* bare Pt(111), one impact of a neutral 6.8 eV Xe atom, incident at 45° from the normal, on a line that passes 0.88 Å from Pt at the top and 1.29 Å from Pt at the top, slab at 0 K: RPBE molecular dynamics (remark: not checked against measurements; one trajectory, not a mean) kinetic energy Ek of Xe after scattering from the surface 3.86 eV, reflected Xe energy as a percentage of its incident energy 56.8 %